Crystal & Symmetry & Case & Method & Result \\
\hline
Mg2ScN & R-3m & - & r2SCAN+D3(BJ) & formation energy -0.41 eV per atom \\
Eu2Li2Te2HF & P21/m, No. 11 & (2,2) superlattice & mBEEF & maximum local spin moment 6.754 μ_B \\
MgCdS2 & I-42d, No. 122 & - & PBEsol+D3 & conduction-band effective mass 0.20 m₀ \\
Mg2PdAl & P63/mmc, No. 194 & - & BLYP & DOS within ~0.4 eV of E_F 0.315 states/eV per atom \\